Computed values

When Ir(acac)(CO)₂* → Ir(acac)(CO)* + CO* on Ir(111) with 3.7 NH nm⁻² preadsorbed (1.61 nm² cell, acac: acetylacetonate) is calculated with rev-vdW-DF2 (remark: the layer has a lower arrangement that the search missed; the search may have missed a lower arrangement of the layer), the Ir-C distance in the transition state (breaking bond) is 2.93 Å, the magnitude of the transition state's imaginary frequency (rigid slab) is 46 cm-1, the net Bader charge on the adsorbate in the transition state is -0.35 e and the zero-point correction to the forward barrier is -0.02 eV.